Compound; Space group; Functional; Formation energy [eV per atom]
Tl2RuCl2Br4; C2/m, No. 12; SOGGA; -0.70
La8As2Te4SeS; C2/m, No. 12; DFT-PBEsol; -1.75